Computed values

Q: What does RPBE//r2SCAN+rVV10 give for the reaction O-SiCl3* + H2O2 → O-SiCl2(OOH)* + HCl (co-reactant's ligand exchange; following O-H* + SiCl4 → O-SiCl3* + HCl; the grafted Si is bonded to one O of the surface) on α-cristobalite SiO2(101) with 4.9 single silanols per nm² (1.63 nm² cell) (remark: not checked against measurements)?
A: The E(pre-reaction complex) − E(surface) − E(gas-phase reactant) is -0.11 eV, the reaction energy with reactants and products at infinite separation is 0.14 eV, the net energy change from isolated reactants to isolated products at the most favorable site examined is -0.11 eV, the reaction energy from isolated reactants to adsorbed products (before desorption) is 0.00 eV and the energy of desorption of the volatile reaction product is 0.14 eV.